Computed values

Within r2SCAN, In on Ti's site in anatase TiO2 (space group I41/amd) (remark: this charge state isn't settled) is found to have a Bader charge of the In atom in charge state +3 of 2.01 e, a Bader charge of the In atom in charge state +2 of 2.02 e, a Bader charge of the In atom in charge state 0 of 2.06 e and a Bader charge of the In atom in charge state -1 of 2.06 e.